DFT results

[harmonic transition-state theory on RPBE//rev-vdW-DF2] AlF₃(a) → AlF₂(a) + F(a) on the Mo(111) facet: log₁₀ of the forward rate constant k_f (s⁻¹) at 200 °C = 4.9, log₁₀ of the forward rate constant k_f (s⁻¹) at 300 °C = 6.3, log₁₀ of the forward rate constant k_f (s⁻¹) at 400 °C = 7.3, lg(k_rev/s⁻¹) at 300 °C, site-normalised, unit coverages = 9.4, log₁₀ of the surface reaction probability per collision from the gas phase at 300 °C = 0.0
[harmonic transition-state theory on r²SCAN+rVV10//rev-vdW-DF2] BH₂Cl(a) → BH₂(a) + Cl(a) on the Ru(0001) facet (remark: the same calculation in rev-vdW-DF2 missed its lab check on barriers): log₁₀ of the forward rate constant k_f (s⁻¹) at 200 °C = 9.9, log₁₀ of the forward rate constant k_f (s⁻¹) at 300 °C = 10.4, log₁₀ of the forward rate constant k_f (s⁻¹) at 400 °C = 10.8, lg(k_rev/s⁻¹) at 300 °C, site-normalised, unit coverages = 5.6, log₁₀ of the surface reaction probability per collision from the gas phase at 300 °C = 0.0